Simulation summary

DFT-PBEsol gives lanthanum copper oxysulfide in P4/nmm (-3% uniaxial deformation along [110]) a static dielectric constant ε0 of 20. HSE06@PBE gives BaPbHf₂O₆ (barium lead hafnium oxide) in P4/mmm (biaxial ε∥ = +1.6%, (001) plane) (remark: doubtful: the step to a band edge, which was taken from another method's bands, may not hold here) a calculated minimum direct energy gap of 4.967 eV.